First-principles data

Crystal	Symmetry	Case	Functional	Remark	Electron-wind coefficient K = Z*_wind ρ for current along the jump (negative for a push along the electron flow) [micro-ohm cm]
hexagonal ruthenium metal	P6₃/mmc, no. 194	jump of one solute Mg atom into a neighboring Ru vacancy, 2.64 Å hop along (0.33, 0.67, 0.5) in fractional coordinates	LAK + a wind-force scattering model	the same calculation in r2SCAN missed its lab check; its sign is often wrong in transition metals	41
Rh	Fm-3m	jump of one solute Ti atom into a neighboring Rh vacancy, 2.69 Å jump with fractional vector 0, 0.5, 0.5	r2SCAN + a wind-force scattering model	this method missed its lab check; its sign is often wrong in transition metals	74